DFT results

Hf3NbO8 in Amm2 by PBEsol (remark: doubtful: a missing or small moment may come from starting with too little spin, or none) => DOS within ~0.4 eV of EF 0.347 states/eV per atom
Pt3NiCu8 in Pmmm, No. 47, ε_[100] = +0.75%, uniaxial by r²SCAN+rVV10 => DOS within ~0.4 eV of EF 0.549 states/eV per atom
MoTiSe3Te in P21/m, No. 11, ε_[100] = -0.5%, uniaxial by rev-vdW-DF2 => DOS within ~0.4 eV of EF 0.342 states/eV per atom, strain energy Es 0.211 meV/atom, uniaxial normal stress (compression negative) -0.612 GPa
Ga2NSb in P3m1, No. 156, keeping the Ga2NAs lattice by PBE => DOS within ~0.4 eV of EF 0.255 states/eV per atom
Li2FeTe2 in P-4m2, No. 115, spin-unpolarized by r2SCAN => DOS within ~0.4 eV of EF 0.894 states/eV per atom
NbW3S8 in Pmm2, +1.2% uniaxial strain along [001] by GFN1-xTB (tight binding) => DOS within ~0.4 eV of EF 0.308 states/eV per atom, strain energy Es 1.266 meV/atom, uniaxial normal stress (compression negative) 1.921 GPa
NiAs-type CrSb in P63/mmc, No. 194, spin-unpolarized by LDA => DOS within ~0.4 eV of EF 1.234 states/eV per atom
FeCo2S4 in Fd-3m by r2SCAN => DOS within ~0.4 eV of EF 0.675 states/eV per atom
TiMo2TaTe8 in Pmm2 by LDA => DOS within ~0.4 eV of EF 0.631 states/eV per atom
W2Mo2GeSi7 in P4mm, +2.4% biaxial strain in the (001) plane by PBE => DOS within ~0.4 eV of EF 0.136 states/eV per atom, strain energy Es 21.81 meV/atom, mean in-plane stress (negative in compression) 10.18 GPa
Pb3Hg3S2Se4 in P4mm, No. 99, keeping the Pb3Cd3S2Se4 lattice by PBE (remark: doubtful) => DOS within ~0.4 eV of EF 0.220 states/eV per atom
TiCo4Al8 in I4/mmm, No. 139 by PW91 => DOS within ~0.4 eV of EF 0.698 states/eV per atom
NbTaV2O8 in Pm, No. 6, +1.5% (001) biaxial strain by PBE => DOS within ~0.4 eV of EF 0.400 states/eV per atom, spin polarization near EF 76.29 %, highest spin moment of any atom 1.803 Bohr magnetons, strain energy Es 3.981 meV/atom, mean in-plane stress (negative in compression) 3.844 GPa
Sr2Cu3O4Br2 in I4/mmm, No. 139, ε_[001] = -0.5%, uniaxial by r2SCAN => DOS within ~0.4 eV of EF 0.179 states/eV per atom, spin polarization near EF 14.74 %, highest spin moment of any atom 0.624 Bohr magnetons
WVSn2S8 in C2/m, No. 12 by r2SCAN => DOS within ~0.4 eV of EF 0.460 states/eV per atom
Cs3Cu8Se6 in C2/m, No. 12, +0.5% (001) biaxial strain by vdW-DF-cx (remark: doubtful) => DOS within ~0.4 eV of EF 0.239 states/eV per atom
VN in P63/mmc, No. 194 by r²SCAN+rVV10 => DOS within ~0.4 eV of EF 0.445 states/eV per atom
CdSn3Cu2O6 in P4mm by LDA => DOS within ~0.4 eV of EF 0.259 states/eV per atom
LaYRu6Sn4 in P6/mmm, No. 191 by vdW-DF2 => DOS within ~0.4 eV of EF 1.173 states/eV per atom, spin polarization near EF -19.09 %, highest spin moment of any atom 0.460 Bohr magnetons
TaMo3S5Te3 in Pm, No. 6, -3.6% (001) biaxial strain by optB88-vdW => DOS within ~0.4 eV of EF 0.282 states/eV per atom
InCuO in Cmme, No. 67 by r2SCAN => DOS within ~0.4 eV of EF 0.127 states/eV per atom
InGa5N4As2 in Cm, No. 8, ε_[010] = +3%, uniaxial by PBEsol (remark: doubtful) => DOS within ~0.4 eV of EF 0.030 states/eV per atom
rutile VO2 in P42/mnm, spins alternating (001) planes by LDA => DOS within ~0.4 eV of EF 0.783 states/eV per atom, highest spin moment of any atom 0.000 Bohr magnetons
CoAl5 in R-3c, No. 167 by LDA => DOS within ~0.4 eV of EF 0.543 states/eV per atom, modulus of rigidity (Hill average) 24.74 GPa, Hill-averaged Young's modulus 69.62 GPa, second-order elastic constant C11 202.1 GPa, second-order elastic constant C12 91.82 GPa, second-order elastic constant C13 92.70 GPa